DFT results

Formula; Space group; Case; Method; Remark; Result
tetragonal Al3Ti; I4/mmm, #139; fluorine substituting for aluminum, D0_22-ordered, aluminum site at Wyckoff 2b; LAK + defect scattering theory; not checked against measurements; orientationally averaged specific residual resistivity (dilute limit) 22.8 μΩ cm per at.%
m-HfO2; -; tin-vacancy pair (Sn_Hf–V_O), charge -1, spin 1/2, on the O site with 3 Hf at a mean 2.08 Å, about C1 symmetry, nucleus: O with 3 Hf at 2.08 to 2.14 Å, 2.89 Å from the atom with the most spin; HSE06; -; "¹⁷O HFC principal value A_ii (lowest in magnitude) -15.9 MHz; ¹⁷O principal hyperfine coupling constant (middle by magnitude) -16.0 MHz; ¹⁷O HFC principal value A_ii (greatest in magnitude) -23.2 MHz; core-polarization contribution to the ¹⁷O isotropic hyperfine coupling constant 1.49 MHz"
amorphous In-Ga-Zn-O (In:Ga:Zn = 1:3:2); -; "Ga atom (neighbours O at 1.78, 1.84 and 1.88 Å; nearest metal In at 3.11 Å; 1.77 Å from the defect) at an O vacancy (charge +1; the missing O was bonded to 2 Ga and 1 Zn; nearest metals Ga at 1.8 Å, Ga at 1.8 Å, Zn at 2.1 Å, Ga at 2.9 Å and Zn at 3.5 Å)"; HSE06 on r2SCAN geometries; "a learned potential made the glass; this form is never the stable one in HSE06"; "integrated s spin density within the atom's PAW sphere 0.027 electrons; spin-up minus spin-down p occupancy of the atom's PAW sphere 0.059 electrons; net spin of d character in the atom's projector augmented-wave sphere 0.014 electrons"
ligand detachment from adsorbed Ir(cyclo[C(CHCH3)CHCHCHCH])(cod) to form Ir(cod)* and cyclo[C(CHCH3)CHCHCHCH]* on Ir(211); -; cod: 1,5-cyclooctadiene; harmonic transition-state theory on r2SCAN+rVV10//rev-vdW-DF2; "the same calculation in rev-vdW-DF2 missed its lab check on barriers; the barrier may be far too high, as the path may not begin at the reactant's lowest pose"; "decadic logarithm of the forward rate coefficient in s⁻¹ at 200 °C 5.7; decadic logarithm of the forward rate coefficient in s⁻¹ at 300 °C 6.9; decadic logarithm of the forward rate coefficient in s⁻¹ at 400 °C 7.8; log10 k_b (s⁻¹ per site, unit coverages) at 300 °C -5.7"
PF3_ads on rhodium (211); -; -; RPBE//rev-vdW-DF2; the same calculation in rev-vdW-DF2 missed its lab check; "chemisorption or physisorption energy (negative if bound) -1.37 eV; ΔE_form with HF, PH3 and H2 gases as the energy reference -2.38 eV"
diamond-cubic Ge; Fd-3m, #227; substitutional titanium dopant, neutral, defect concentration 1 × 10²⁰ cm⁻³; PBEsol (partly with r2SCAN force constants) + T-matrix and Boltzmann transport; "the same calculation in r2SCAN missed its lab check; from a small supercell, whose images affect the defect strongly; the host's gap nearly or wholly closes in this functional"; "average rate of phonon scattering by defects at 0.5 THz 0.27 ns⁻¹; average rate of phonon scattering by defects at 1 THz 6.8 ns⁻¹; average rate of phonon scattering by defects at 1.5 THz 140 ns⁻¹; average rate of phonon scattering by defects at 2 THz 120 ns⁻¹; average rate of phonon scattering by defects at 3 THz 69 ns⁻¹; average rate of phonon scattering by defects at 4 THz 6.4 ns⁻¹"
the reaction Ti(NH3)Cl3* → Ti(NH3)Cl2* + Cl* on N/Ti-terminated TiN(100); -; -; r2SCAN+rVV10//rev-vdW-DF2; this method puts whole depositions too far uphill; Δ_rE for separately adsorbed species 0.72 eV
Si0.5Ge0.5(100) (2×1) reconstruction with one F on each atom of the dimers; -; etch step H(g) → H (on its neighbour Si), with the surface's Ge-Si parted (the first reaction of H• near the Ge-Si dimer bond of (*Si)2(*SiF)GeF), Si site, starting bonds (Å): F 1.59, Ge 2.38, Ge 2.39, Ge 2.46, cell 1.22 nm²; r2SCAN+rVV10; "its electronic state is in doubt; one random arrangement of the alloy"; change in zero-point energy from the separated reactants to the product 0.20 eV
amorphous InGaZnO4 quenched at 3 K/ps; -; "O atom (neighbours Ga at 1.88 Å (which has 4 O), Ga at 1.92 Å (3 O), Zn at 1.98 Å (4 O), Zn at 2.19 Å (4 O); 2.12 Å from the defect) at an O vacancy (charge 0; the missing O was bonded to 1 In, 1 Ga and 1 Zn; nearest metals Ga at 1.5 Å, Zn at 1.8 Å, In at 1.8 Å, In at 3.4 Å and Zn at 3.4 Å)"; r2SCAN ΔSCF; "not checked against measurements; a learned potential made the glass"; O 1s binding energy relative to the average for oxygen in the defect-free film 0.32 eV
SiH2F2(a) → SiH2F(a) + F(a) on the Si-terminated (111) face of TiSi2, Strukturbericht C54; -; -; optB88-vdW//rev-vdW-DF2; not checked against measurements; Δ_rE for separately adsorbed species 0.16 eV
gas-phase dissociative ionization e⁻ + SiMe3I → SiMe3 + I⁺ + 2 e⁻; -; -; B2GP-PLYP-D3(BJ)//ωB97X-D3(BJ); not checked against measurements; thermodynamic threshold (T = 0 K) 13.78 eV
bare Ru(0001); -; "tetrakis(ethylmethylamido)hafnium adsorbed on a full inhibitor layer of ethanol (bound by EtOH → C2H5O* + ½ H2; 5.7 per nm²), 1.57 nm² cell"; transition-state theory on optB88-vdW//r2SCAN+rVV10; "not checked against measurements; with estimated vibrations"; "log10 of the rate coefficient for molecular desorption in s⁻¹ at 150 °C 10.6; log10 of the rate coefficient for molecular desorption in s⁻¹ at 250 °C 12.5"
cubic Al; Fm-3m, #225; jump of one solute Mg atom into a neighboring Al vacancy, jump vector (0, 0.5, 0.5) in fractional coordinates, jump length 2.83 Å; LAK + a wind-force scattering model; "the same calculation in r2SCAN missed its lab check; the calculated sign isn't robust"; electromigration wind-force coefficient K, Z*_wind × ρ, with j parallel to the jump vector (negative = force in the direction of electron flow) 3 μΩ·cm
isolated neutral H–Cs diatomic system; -; lowest-energy electronic solution found; scalar-relativistic r2SCAN; -; "energy gap between the two lowest electronic configurations found at 0.05 Å 0.32 eV; energy gap between the two lowest electronic configurations found at 0.07 Å 0.26 eV; energy gap between the two lowest electronic configurations found at 0.1 Å 0.26 eV; energy gap between the two lowest electronic configurations found at 0.125 Å 0.28 eV; energy gap between the two lowest electronic configurations found at 0.15 Å 0.23 eV; energy gap between the two lowest electronic configurations found at 0.2 Å 0.01 eV"
bixbyite In2O3; Ia-3, #206; mercury substituting for indium, charge -1, on the In site with 6 O at 2.13 to 2.23 Å, atom: O with 3 In at 2.09 to 2.17 Å and 1 Hg at 2.41 Å, 2.4 Å from the defect; r2SCAN ΔSCF; such values missed their lab check; "O 1s binding energy shift with respect to the pristine bulk -0.71 eV; O 1s BE shift due to initial-state effects, relative to the perfect lattice -0.61 eV; final-state contribution to the O 1s core-level shift relative to the perfect crystal -0.10 eV"
the aqueous cleavage of the Si-N bond of Si(OH)3-NHCH3 (a cluster model of SiCN) by water (helped by H3PO4); -; 3 further explicit waters, etchant at 1 mol/L, associative path; PBE0-D3(BJ)/SMD//B3LYP-D4; "this method missed its lab check; the change with temperature is unreliable; ωB97M-V's Si-N barriers are far below those from measured etch rates"; "log10 of the Eyring rate constant per bond (s⁻¹) at 80 °C and 1 M etchant 7.2; log10 of the Eyring rate constant per bond (s⁻¹) at 160 °C and 1 M etchant 8.3"
bilayer PtS2 (antiparallel, AbC AcB stacking); -; at 8 GPa vertical pressure, sites listed from the bottom up, capitals for anions; optB86b-vdW; not checked against measurements; "out-of-plane potential difference (top minus bottom, in vacuum) 180.6 mV; ω_shear (rigid layers) 35.0 cm^-1; ω_LBM (rigid layers) 62.7 cm^-1; V_top − V_bottom (mean electrostatic potential at each layer's atoms) 164.0 mV"
dissociative electron capture by gaseous CrS2 to give CrS + S⁻; -; -; r2SCAN-D4//ωB97X-D3(BJ); not checked against measurements; thermodynamic threshold (T = 0 K) 1.63 eV
cubic TaC; Fm-3m, #225; W_i diffusion; r2SCAN; -; "Bader charge on W at the saddle point 0.83 e; m_W at the TS 0.0 μB; relaxation volume ΔV_rel at the transition state 26.9 Å³; shortest W–C separation in the transition-state geometry 1.95 Å; shortest W–Ta separation in the transition-state geometry 2.21 Å"
clean alpha-Al2O3 (0001); -; ordered monolayer of the amine C12H27N (R-NH2 → RNH2*, R = dodecyl), Γ = 3.41 molecules nm⁻², 2/cell; rev-vdW-DF2; -; "n(gauche) for the tail bonds 0 per cell; mean number of adsorbate–substrate bonds 1 per molecule; mean bond length between adsorbate N and surface Al 1.99 Å"
amorphous In-Ga-Zn-O (In:Ga:Zn = 1:1:2); -; "O atom (neighbours Ga at 1.86 Å (which has 4 O), Zn at 1.93 Å (4 O), In at 2.08 Å (4 O); 2.6 Å from the defect) at interstitial H (charge -1; as H on metal; nearest metals Zn at 1.7 Å, In at 1.9 Å, Ga at 2.9 Å, Zn at 3.4 Å and Zn at 3.5 Å)"; HSE06 on r2SCAN geometries; "such values missed their lab check; a learned potential made the glass; usually not the lowest form at this charge"; "¹⁷O QCC (C_Q) 4.00 MHz; η (EFG) 0.64"
rutile-type TiO2 with 1 Ge substituted for Ti per 8 formula units; -; film orientation: (101), in-plane lattice: clamped to IrO2, space group: P-1, axes: ideal rutile cell, single domain, temperature: 0 K, fixed strain; PBEsol; "the same calculation in r2SCAN+rVV10 missed its lab check; undoped rutile TiO2 comes out much too soft"; "lowest principal static k-value 99.5; second-largest eigenvalue of the total (electronic + ionic) dielectric tensor 153; highest principal value of the static permittivity tensor 184"
the gas-phase reaction SiCl3(NHEt) → SiCl3(NH2) + C2H4; -; -; PBE0-D3(BJ); not checked against measurements; "ΔH‡_298K for a single step 300.7 kJ/mol; one-step entropy change on activation at 298 K and 1 bar -1 J/(mol K)"
1,3-dimethylimidazol-2-ylidene adsorbed on amorphous SiO2 with 4.1 Si-CH3 per nm²; -; non-dissociative adsorption, θ = 0.69 nm⁻²; ωB97M-V//r2SCAN+rVV10; "not checked against measurements; one small patch, and a learned potential made the glass"; E_slab+ads − E_slab − E_ads,free -1.04 eV
isolated Cu adatom on Mo(110) with 25% Ge in the top layer; -; -; RPBE; "the same calculation in r2SCAN+rVV10 missed its lab check on metal adatoms; the added element's arrangement is assumed"; adatom adsorption energy, E_ads = E(slab+atom) − E(slab) − E(atom) -2.665 eV
β-Si3N4(0001) surface with 6.0 OH/nm² and 6.0 NH/nm²; -; ordered monolayer of the silanetriol C2H8O3Si (O-H* + R-Si(OH)3 → O-Si(OH)2R* + H2O, R = ethyl), Γ = 4 molecules nm⁻², 2/cell; rev-vdW-DF2; "this kind of calculation missed its lab check; the silanes aren't cross-linked"; monolayer thickness (top atom of the uncoated surface to top atom of the molecules, excluding H) 4.1 Å
c-Si; -; molybdenum at an interstitial site, charge +1, spin 1/2, about C3v symmetry, nucleus: Si with 4 Si at 2.34 to 2.35 Å, 4.83 Å from the atom with the most spin; r2SCAN on HSE06 geometries; "sensitive to the k-mesh; rough, as it's sensitive to the k-mesh; the isotropic part lacks core polarization"; "A_iso(²⁹Si) -34.9 MHz; ²⁹Si anisotropic hyperfine parameter b (with A∥ = a + 2b) -7.38 MHz"
the gas-phase reaction GeCpMe3 → GeMe3 + Cp; -; -; ωB97M(2)//PBE0-D3(BJ); not checked against measurements; bond dissociation energy at 298 K (as an enthalpy) 282.3 kJ/mol
Mg-substituted wurtzite ZnO (66.7% cation-site substitution); -; film orientation (0001), -3% biaxial strain, single quasi-random Mg32Zn16O48 supercell, mono-domain; PBEsol; the same calculation in r2SCAN+rVV10 missed its lab check; effective piezoelectric coefficient d33,f of a clamped film along the film normal 4.88 pm/V
cubic GaP; F-43m, #216; slip by 1/6[11-2] on (111), glide set, free-hole concentration of 2×10²⁰ cm⁻³; r2SCAN; -; Burgers vector magnitude of the slip 2.226 Å
hexagonal GaN; P63mc, #186; interstitial Mg at the threading edge (a-type) dislocation, Burgers vector 1/3⟨11-20⟩, line along [0001], glide plane (1-100), core structure: 5/7 ring, one defect per 10.4 Å of line; HSE06 on r2SCAN geometries; "the same calculation in r2SCAN missed its lab check in Si; the core shifts or is rebuilt, so it depends on the defects' spacing"; "dislocation binding energy (positive = attractive), E_F at 51% of the gap above the VBM, charge 0 at the core and +2 in the bulk 4.07 eV; defect–dislocation binding energy for q = +2, positive for attraction 3.46 eV"
clean anatase-TiO2(101) slab; -; "surface Ti atom (bonded to 5 O, and to Br of the adsorbate; 0.5 Å below the adsorbate-free surface's top heavy atom) beside reacted HBr (split into Br (on Ti) and H (on O)), θ = 0.86 nm⁻²"; HSE06 ΔSCF on r2SCAN+rVV10 geometries; "its lab check passed, but had no case like this; its calibration, in a metal, may not carry over; other products may be lower; less sure for a transition metal in a compound"; Ti 2p3/2 core ionization energy (relative to the vacuum level of the surface with no adsorbate, calibrated using one experimental peak) 463.50 eV